Calculated properties

Crystal & Theory & Remark & Base-10 logarithm of the forward reaction rate constant in s⁻¹ at 200 °C & Base-10 logarithm of the forward reaction rate constant in s⁻¹ at 300 °C & Base-10 logarithm of the forward reaction rate constant in s⁻¹ at 400 °C & Common logarithm of the rate constant of the back reaction in s⁻¹ per site, at 300 °C and unit coverages & log10 of the reaction probability per incident gas molecule at 300 °C \\
\hline
reaction MoH2Cp2* → MoHCp2* + H* on Mo(111) & harmonic transition-state theory on optB88-vdW//rev-vdW-DF2 & the same calculation in rev-vdW-DF2 missed its lab check on barriers; it probably has a faster way to split & 11.9 & 12.1 & 12.3 & -2.4 & 0.0 \\
CH2NH* → CH2* + NH* over the Si-terminated (011) facet of RhSi (MnP-type structure, b < a < c) & harmonic transition-state theory on rev-vdW-DF2 & this method missed its lab check on barriers & -1.9 & 0.9 & 2.8 & 5.5 & -4.5 \\